| Crystal | Space group | System | Method | E$_{surf}$ [J m⁻²] |
|---|---|---|---|---|
| intermetallic Ca$_{4}$MgAu | F$\bar{4}$3m, No. 216 | (100) face, terminated by a half layer of Ca, with Ca beneath | r²SCAN | 0.70 |
| molybdenum nitride Mo$_{3}$N$_{2}$ | R$\bar{3}$m, No. 166 | (10$\bar{1}$1) face, N-terminated, with Mo beneath | r²SCAN | 2.65 |
| intermetallic TaIr | Pmma, No. 51 | (101) face, Ir-terminated, with Ta beneath | r²SCAN | 2.90 |
| LaLuO3 | Pnma | (010) surface, ending in half a plane of LaO over O | r²SCAN | 1.73 |